First-principles data

At the PBE+D3(BJ) level, a nanosheet of As2Se3 (space group C2/m) (2 ML) shows a mean nearest-neighbor separation of 2.527 Å, a vertical distance between the top and bottom atoms of 12.42 Å and an avg. interlayer spacing of 6.617 Å.
At the PET-OMat-S (machine-learned potential) level, ordered CdTe0.25S0.75 (space group P-43m) shows an atomic volume of 28.5 A^3/atom.